| formula | case | method | remark | charge state stable throughout the band gap of amorphous InGaZnO4 [e] |
|---|---|---|---|---|
| oxygen-vacancy–hydrogen complex near the interface of an amorphous Al2O3 film on amorphous InGaZnO4 | at a depth of 6.6 Å in amorphous InGaZnO4 from interface 2 | r²SCAN | one site in one model; shallow levels aren't counted; the passivant doesn't stay bonded at the defect; includes a wider rearrangement of the stack | 3 |
| O vacancy near the amorphous SiO2/amorphous InGaZnO4 interface (model 2) | d = 2.1 Å from interface 2 into a-InGaZnO4, first shell 1 Ga / 2 In / 1 Zn | HISS | one site in one model; shallow levels aren't counted; a lower structure may be missing | 2 |
| V_O near the a-HfO2/a-InGaZnO4 interface | site in the amorphous HfO2 film, 3.7 Å off interface 1, CN = 4 (Hf) | r²SCAN | one site in one model; shallow levels aren't counted; a lower structure may be missing | 2 |